Crystal	Symmetry	Functional	Remark	Result
Mg3Cu2	P-3m1	GGA-PBEsol	-	V/N 17.8 Å^3/atom
CsRbThSrS4	P2/m	GGA-PBEsol	doubtful	hole eff. mass (directional harmonic avg.) 0.815 m₀